Calculated properties

a mean-field microkinetic model on optB88-vdW//rev-vdW-DF2 (worse than guessing on published processes) gives thermal ALD of CuAl2 on Al-terminated θ-CuAl2(001) from Cu(P(CH3)3)Cp, then Al(CH3CH(CH2)CH3)3 (doses: 10 Pa for 2 s then 100 Pa for 10 s, with 5 s purges) (remark: this model missed its lab check; the precursor already loosens a ligand as it lands; the model has no sink for the precursor's carbon, so any that stays limits growth; saturation is unsure, as dense layers rebuild the surface; the cycles deposit an excess of the co-reactant's metal, off the film's composition; the amount may depend on the film's assumed reach; the co-reactant alone keeps depositing its own metal) a net Al growth per cycle (100 °C) of 1700 atoms/nm² and a net Cu growth per cycle (100 °C) of 24 atoms/nm².

a mean-field microkinetic model on r²SCAN+rVV10//rev-vdW-DF2 (worse than guessing on published processes) gives Ta(CH₃)₃Cl₂/Al(CH₃)₃ thermal ALD of Al₃Ta (Ta(CH₃)₃Cl₂ dosed first) on Al-terminated Al₃Ta(110) (doses: 10 Pa for 2 s then 100 Pa for 10 s, with 5 s purges) (remark: this model missed its lab check; growth from the precursor alone may be false; the model has no sink for the precursor's carbon, so any that stays limits growth; saturation is unsure, as dense layers rebuild the surface; the cycles deposit an excess of the co-reactant's metal, off the film's composition, with solid C favoured; the co-reactant alone keeps depositing its own metal) a net Al growth per cycle (400 °C) of 67 atoms/nm² and a net Ta growth per cycle (400 °C) of 1.5 atoms/nm².

a mean-field microkinetic model on optB88-vdW//rev-vdW-DF2 (worse than guessing on published processes) gives thermal ALD of RuAl on Al-terminated RuAl(100) from Ru(Me-amd)2(CO)2, then Al(C2H5)3 (doses: 10 Pa for 2 s then 100 Pa for 10 s, with 5 s purges, Me-amd: N,N'-dimethylacetamidinate) (remark: this model missed its lab check; depends on steps whose barriers are unknown; growth from the precursor alone may be false; the precursor already loosens a ligand as it lands; the model has no sink for the precursor's carbon, so any that stays limits growth; unlimited, CVD-like growth from an endless supply of gas, off the film's composition, with solid C favoured; the co-reactant alone keeps depositing its own metal) a net Al growth per cycle (400 °C) of 61000 atoms/nm² and a net Ru growth per cycle (400 °C) of 0.48 atoms/nm².

a mean-field microkinetic model on optB88-vdW//rev-vdW-DF2 (worse than guessing on published processes) predicts that thermal ALD of NiAl on Al/Ni-terminated NiAl(110) from Ni(acac)2, then Al(CH3)2Cl, then H2 (doses: 10 Pa for 2 s then 100 Pa for 10 s then 100 Pa for 10 s, with 5 s purges, acac: acetylacetonate) (remark: this model missed its lab check; the model has no sink for the precursor's carbon, so any that stays limits growth; saturation is unsure, as dense layers rebuild the surface; self-limited growth, off the film's composition, with solid Al2O3 favoured) has a net Al growth per cycle (400 °C) of 0.91 atoms/nm² and a net Ni growth per cycle (400 °C) of 0.59 atoms/nm².

a mean-field microkinetic model on optB88-vdW//rev-vdW-DF2 (worse than guessing on published processes) predicts that thermal ALD of TiAl on Al-terminated γ-TiAl(110) from Ti(N(CH3)2)3Cp, then Al(CH3)3 (doses: 10 Pa for 2 s then 100 Pa for 10 s, with 5 s purges) (remark: this model missed its lab check; the model has no sink for the precursor's carbon, so any that stays limits growth; no growth of TiAl, with solid TiC favoured; that may be false, as this functional puts deposition too far uphill) has a net Al growth per cycle (100 °C) of 0.00 atoms/nm² and a net Ti growth per cycle (100 °C) of 0.00 atoms/nm².

a mean-field microkinetic model on RPBE//rev-vdW-DF2 (worse than guessing on published processes) gives the Sc(acac)3/Al(CH₃)₃/H₂ thermal ALD process for Al₃Sc on Al/Sc-terminated Al₃Sc(111) (doses: 10 Pa for 2 s then 100 Pa for 10 s then 100 Pa for 10 s, with 5 s purges, acac: acetylacetonate) (remark: this model missed its lab check; the model has no sink for the precursor's carbon, so any that stays limits growth; saturation is unsure, as dense layers rebuild the surface; the cycles deposit an excess of the co-reactant's metal; the co-reactant alone keeps depositing its own metal) a net Al growth per cycle (400 °C) of 1.9 atoms/nm² and a net Sc growth per cycle (400 °C) of 0.00 atoms/nm².

a mean-field microkinetic model on optB88-vdW//rev-vdW-DF2 (worse than guessing on published processes) predicts that the Ir(acac)3/purge/AlH(CH₃)₂/purge sequence for thermal IrAl ALD on the Al/Ir-terminated IrAl(110) substrate (doses: 10 Pa for 2 s then 100 Pa for 10 s, with 5 s purges, acac: acetylacetonate) (remark: this model missed its lab check; the model has no sink for the precursor's carbon, so any that stays limits growth; the cycles deposit an excess of the co-reactant's metal, with solid C favoured; the co-reactant alone keeps depositing its own metal) has a net Al growth per cycle (300 °C) of 1.4 atoms/nm², a net Ir growth per cycle (300 °C) of 0.00 atoms/nm², a net Al growth per cycle (400 °C) of 97 atoms/nm² and a net Ir growth per cycle (400 °C) of 0.00 atoms/nm².

a mean-field microkinetic model on RPBE//rev-vdW-DF2 (worse than guessing on published processes) predicts that thermally activated ALD of RhAl by successive exposure of the mixed aluminum/rhodium-terminated RhAl(110) surface to Rh(CH₂CHCH₂)(CO)₂, Al(N(CH₃)₂)3 and H₂ (doses: 10 Pa for 2 s then 100 Pa for 10 s then 100 Pa for 10 s, with 5 s purges) (remark: this model missed its lab check; the model has no sink for the precursor's carbon, so any that stays limits growth; self-limited growth, off the film's composition, with solid C favoured) has a net Al growth per cycle (200 °C) of 0.00 atoms/nm² and a net Rh growth per cycle (200 °C) of 0.91 atoms/nm².

a mean-field microkinetic model on r²SCAN+rVV10//rev-vdW-DF2 (worse than guessing on published processes) gives thermal ALD of CoAl on Al/Co-terminated CoAl(110) from Co(iPr-dad)2, then Al(CH3)3 (doses: 10 Pa for 2 s then 100 Pa for 10 s, with 5 s purges, iPr-dad: 1,4-diisopropyl-1,4-diazabutadiene) (remark: this model missed its lab check; the model has no sink for the precursor's carbon, so any that stays limits growth; the slab's lower magnetic state isn't used; no growth of CoAl, with solid C favoured; that may be false, as this functional puts deposition too far uphill) a net Al growth per cycle (100 °C) of 0.00 atoms/nm², a net Co growth per cycle (100 °C) of 0.00 atoms/nm², a net Al growth per cycle (200 °C) of 0.00 atoms/nm², a net Co growth per cycle (200 °C) of 0.00 atoms/nm², a net Al growth per cycle (300 °C) of 0.00 atoms/nm² and a net Co growth per cycle (300 °C) of 0.00 atoms/nm².

a mean-field microkinetic model on RPBE//rev-vdW-DF2 (worse than guessing on published processes) predicts that three-step thermal ALD of Al₃Ti with TiI₄, Al(CH₃)₂Cl and H₂ pulses, in that order, on Al-terminated Al₃Ti(110) (doses: 10 Pa for 2 s then 100 Pa for 10 s then 100 Pa for 10 s, with 5 s purges) (remark: this model missed its lab check; saturation is unsure, as dense layers rebuild the surface; etching, with solid TiC favoured; that may be false, as this functional puts deposition too far uphill; the amount may depend on the film's assumed reach) has a net Al growth per cycle (200 °C) of -5.0 atoms/nm² and a net Ti growth per cycle (200 °C) of -1.7 atoms/nm².